Calculated properties

HSE06 ΔSCF on r²SCAN+rVV10 geometries run on hydroxylated MgO(111), with 13.1 bridging OH per nm², C atom (in CH3O3S; bonded to 3 H and S) of the adsorbed product of the step OH* + MeSO3H → O3SMe* + H2O, coverage 1.09 per nm² (remark: not checked against measurements; the product may have lower forms) finished: C 1s core-level shift relative to C bonded to 3 H and S in gas-phase MeSO3H = -3.08 eV